{"formula": "reaction CO* → C* + O* on Ni-terminated δ-Ni2Si(100) (axes b < a < c) precovered with 5.7 CO per nm²", "case": "supercell area of 1.05 nm²", "xc": "rev-vdW-DF2", "remark": "this method missed its lab check on clean surfaces' barriers", "forward barrier Ea,fwd, referenced to the adsorbed reactant [eV]": 2.10, "reverse reaction barrier with respect to separately adsorbed products [eV]": 0.63, "saddle-point energy with respect to the gaseous reactant [eV]": 0.61, "transition-state energy relative to that on the clean surface, both referenced to the gas phase [eV]": 0.16}
{"formula": "the reaction Ir(cyclo[C(CHCH3)CHCHCHCH])* → Ir* + cyclo[C(CHCH3)CHCHCHCH]* on Ir(111) precovered with 3.9 N per nm²", "case": "1.03 nm² cell", "xc": "rev-vdW-DF2", "remark": "this method missed its lab check on clean surfaces' barriers; DFT didn't follow the whole path", "forward barrier Ea,fwd, referenced to the adsorbed reactant [eV]": 2.37, "reverse reaction barrier with respect to separately adsorbed products [eV]": 2.01, "transition-state energy relative to that on the clean surface, both referenced to the gas phase [eV]": 1.72}
{"formula": "elementary step CH2NH* + * → CHNH* + H* on NiAl(100) with Al termination", "xc": "RPBE//rev-vdW-DF2", "forward barrier Ea,fwd, referenced to the adsorbed reactant [eV]": 0.77, "saddle-point energy with respect to the gaseous reactant [eV]": -1.37}
{"formula": "reaction CuCl* → Cu* + Cl* on Al/Cu-terminated θ-CuAl2(101)", "xc": "RPBE//rev-vdW-DF2", "remark": "it probably has a faster way to split", "forward barrier Ea,fwd, referenced to the adsorbed reactant [eV]": 0.07, "saddle-point energy with respect to the gaseous reactant [eV]": -2.73}
{"formula": "the reaction HCOOH* → CHOH* + O* on Pt(111)", "xc": "r2SCAN+rVV10//rev-vdW-DF2", "remark": "the same calculation in rev-vdW-DF2 missed its lab check", "forward barrier Ea,fwd, referenced to the adsorbed reactant [eV]": 1.43, "saddle-point energy with respect to the gaseous reactant [eV]": 0.61}
{"formula": "reaction Ru(acac)2(CO)2* → Ru(CH3C(O)CC(CH3)O)(acac)(CO)2* + H* on Al-terminated RuAl(100) precovered with 4.3 C2H5 per nm²", "case": "1.61 nm² cell, acac: acetylacetonate", "xc": "r2SCAN+rVV10//rev-vdW-DF2", "remark": "the same calculation in rev-vdW-DF2 missed its lab check on clean surfaces' barriers", "forward barrier Ea,fwd, referenced to the adsorbed reactant [eV]": 0.43}
{"formula": "the reaction Ru(CH2CHCHCH2)(PhEt)* → Ru(CH2CHCHCH)(PhEt)* + H* on Ru(0001)", "case": "PhEt: ethylbenzene", "xc": "r2SCAN+rVV10//rev-vdW-DF2", "remark": "the same calculation in rev-vdW-DF2 missed its lab check; a bond is so stretched that an adsorbate may be little more than its pieces", "forward barrier Ea,fwd, referenced to the adsorbed reactant [eV]": 0.45}
{"formula": "bond scission of adsorbed COOH that gives CO2* and H* on rhodium (100)", "xc": "r2SCAN+rVV10//rev-vdW-DF2", "remark": "the same calculation in rev-vdW-DF2 missed its lab check", "forward barrier Ea,fwd, referenced to the adsorbed reactant [eV]": 1.17}
{"formula": "reaction AlH2(N(CH3)2)* → AlH2* + N(CH3)2* on Al-terminated D023-ZrAl3(110)", "xc": "r2SCAN+rVV10//rev-vdW-DF2", "remark": "the same calculation in rev-vdW-DF2 missed its lab check", "forward barrier Ea,fwd, referenced to the adsorbed reactant [eV]": 0.86, "saddle-point energy with respect to the gaseous reactant [eV]": -1.91}
{"formula": "scission of surface-bound Hf(NH2)I3 into surface-bound HfI3 and NH2 on the Hf/N termination of HfN(100)", "xc": "rev-vdW-DF2", "remark": "this method missed its lab check", "forward barrier Ea,fwd, referenced to the adsorbed reactant [eV]": 1.43}
{"formula": "dissociation of adsorbed MoO(OH)Br2 into adsorbed MoOBr2 and OH on the (110) surface of tetragonal MoSi2, Mo/Si-terminated", "xc": "r2SCAN+rVV10//rev-vdW-DF2", "remark": "the same calculation in rev-vdW-DF2 missed its lab check", "forward barrier Ea,fwd, referenced to the adsorbed reactant [eV]": 0.67}
{"formula": "(CH3)3CNH2* → CH3C(CH2)(CH3)NH2* + H* on Cp-precovered Mo(110) (2.3 Cp/nm²)", "case": "supercell area of 1.75 nm²", "xc": "rev-vdW-DF2", "remark": "this method missed its lab check on clean surfaces' barriers", "forward barrier Ea,fwd, referenced to the adsorbed reactant [eV]": 0.72}
{"formula": "N2* → 2 N* on the Si-terminated (110) surface of Mo5Si3", "xc": "rev-vdW-DF2", "remark": "this method missed its lab check", "forward barrier Ea,fwd, referenced to the adsorbed reactant [eV]": 1.27, "saddle-point energy with respect to the gaseous reactant [eV]": 0.78}
{"formula": "reaction Ni(CH2CHCH2)(Cp)* → Ni(cyclo[CCHCHCHCH])(CH2CHCH2)* + H* on Si-terminated NiSi2(111) precovered with 2.6 N(CH3)2 per nm²", "case": "supercell area of 1.15 nm²", "xc": "optB88-vdW//rev-vdW-DF2", "remark": "the same calculation in rev-vdW-DF2 missed its lab check on clean surfaces' barriers", "forward barrier Ea,fwd, referenced to the adsorbed reactant [eV]": 1.23, "saddle-point energy with respect to the gaseous reactant [eV]": -0.26, "transition-state energy relative to that on the clean surface, both referenced to the gas phase [eV]": 0.56}
{"formula": "the reaction Si2H6* → SiH3SiH2* + H* on Si-terminated Mo3Si(110) precovered with 3.0 CO per nm²", "case": "1.35 nm² cell", "xc": "rev-vdW-DF2", "remark": "this method missed its lab check on clean surfaces' barriers; an adsorbate has partly split; the saddle has no imaginary mode on a rigid slab", "forward barrier Ea,fwd, referenced to the adsorbed reactant [eV]": 0.07, "reverse reaction barrier with respect to separately adsorbed products [eV]": 0.48}
{"formula": "the reaction SiI3OC(CH3)(CHC(CH3)(O))* → acac* + SiI3* on Ni/Si-terminated NiSi(010) (axes b < a < c)", "case": "acac: acetylacetonate", "xc": "optB88-vdW//rev-vdW-DF2", "remark": "the same calculation in rev-vdW-DF2 missed its lab check; a lower, chelated state may have been missed; it probably has a faster way to split; only an estimate, as no saddle converged", "forward barrier Ea,fwd, referenced to the adsorbed reactant [eV]": 0.10}